The (Y_Hf–C_O) defect complex in ferroelectric orthorhombic hafnia (lowest-energy configuration for each charge state) was studied in DD-r²SCAN (remark: not checked against measurements), where its relaxation volume in charge state +1 with the Fermi level at the valence band maximum equals 10.7 Å³, its V_rel (q = +1, E_F = CBM) equals 12.5 Å³, its dE_f/dε_∥ ((001) biaxial strain, tension positive, charge state +1, E_F = E_VBM) equals -258 meV/% and its dE_f/dε (uniaxial stress ∥ [100], tensile ε > 0, q = +1, E_F = E_VBM) equals -12 meV/%. A B_i center in iron (Fe) (Im-3m) (FM, lowest-energy site, B coordinated by 6 Fe) was studied in RPBE (remark: rough, from a coarse k-mesh), where its defect relaxation volume equals 11.9 Å³. Within HSE, the (Si_C–Al_C) defect complex in cubic diamond (carbon) (lowest-energy configuration for each charge state) (remark: the pair may not be bound) is found to have a relaxation volume in charge state -1 with the Fermi level at the valence band maximum of 19.3 Å³, a V_rel (q = -1, E_F = CBM) of 18.4 Å³, a dE_f/dε_∥ ((001) biaxial strain, tension positive, charge state -1, E_F = E_VBM) of -995 meV/%, a dE_f/dε for uniaxial stress ∥ [110] (ε > 0 in tension, q = -1, E_F = E_VBM, min. over orientations) of -523 meV/% and a formation energy change per unit tensile strain under [110] uniaxial stress, highest value over orientations, q = -1, E_F at the valence band maximum of -463 meV/%. Interstitial Be in cubic Y2O3 (Ia-3) (in the lowest form on its migration path) was studied in GGA-PBEsol (remark: a rival form or path lies close; not checked against measurements), where its relaxation volume in charge state +2 with the Fermi level at the valence band maximum equals 7.4 Å³ and its V_rel (q = +2, E_F = CBM) equals 15.6 Å³. Within HSEsol, the (O_N–B_Si) defect complex in disilicon dinitride oxide (Si2N2O) (Cmc21) (lowest-energy configuration for each charge state) (remark: not checked against measurements) is found to have a relaxation volume in charge state +1 with the Fermi level at the valence band maximum of -8.5 Å³ and a V_rel (q = +1, E_F = CBM) of 0.9 Å³. Sn on Si's site next to Zr on Si's site in α-quartz SiO2 (P3221) (in its lowest form at each charge) was studied in DD-r²SCAN (remark: not checked against measurements), where its relaxation volume in charge state +1 with the Fermi level at the valence band maximum equals 15.0 Å³ and its V_rel (q = +1, E_F = CBM) equals 35.7 Å³. One added atom of scandium in ScAl (Pm-3m) (kick-out configuration on an Al site) was studied in r²SCAN (remark: may depend on the cell's size; it's magnetic in only some functionals), where its relaxation volume in a 216-site supercell equals 42.8 Å³, its shortest defect–Al distance equals 2.87 Å and its m_loc(Sc defect), sign relative to the total moment of the cell equals 0.54 μB. A Mg_Ge center in α-quartz germania (P3121) (lowest-energy configuration for each charge state) was studied in r²SCAN (remark: not checked against measurements), where its relaxation volume in charge state -1 with the Fermi level at the valence band maximum equals 7.0 Å³ and its V_rel (q = -1, E_F = CBM) equals 0.4 Å³. Within HSE, the (v_P–N_P) defect complex in zinc-blende indium phosphide (lowest-energy configuration for each charge state) is found to have a relaxation volume in charge state -1 with the Fermi level at the valence band maximum of -48.0 Å³, a V_rel (q = -1, E_F = CBM) of -62.1 Å³, a lower bound over defect orientations of the formation energy change per unit tensile biaxial strain in the (001) plane, charge -1, Fermi level at VBM of 106 meV/%, a (dE_f/dε_∥)_max over orientations, (001) biaxial strain, tension positive, q = -1, E_F = E_VBM of 349 meV/%, a dE_f/dε for uniaxial stress ∥ [110] (ε > 0 in tension, q = -1, E_F = E_VBM, min. over orientations) of 44 meV/% and a formation energy change per unit tensile strain under [110] uniaxial stress, highest value over orientations, q = -1, E_F at the valence band maximum of 174 meV/%. Within r²SCAN, the (v_O–Ga_Al) defect complex in alpha-aluminum oxide (R-3c) (lowest-energy configuration for each charge state) (remark: not checked against measurements) is found to have a relaxation volume in charge state -1 with the Fermi level at the valence band maximum of 6.1 Å³ and a V_rel (q = -1, E_F = CBM) of -1.8 Å³. Boron trapped by the silicon vacancy in molybdenum disilicide (MoSi2) (I4/mmm) (B coordinated by 5 Si and 5 Mo) was studied in r²SCAN (remark: rough, from a coarse k-mesh), where its defect relaxation volume equals -5.1 Å³. Within DD-r²SCAN, the (Se_Si–In_Si) defect complex in c-silicon (lowest-energy configuration for each charge state) is found to have a relaxation volume in charge state +1 with the Fermi level at the valence band maximum of 16.0 Å³, a V_rel (q = +1, E_F = CBM) of 13.2 Å³, a dE_f/dε_∥ ((001) biaxial strain, tension positive, charge state +1, E_F = E_VBM) of -125 meV/%, a dE_f/dε for uniaxial stress ∥ [110] (ε > 0 in tension, q = +1, E_F = E_VBM, min. over orientations) of -63 meV/% and a formation energy change per unit tensile strain under [110] uniaxial stress, highest value over orientations, q = +1, E_F at the valence band maximum of -53 meV/%.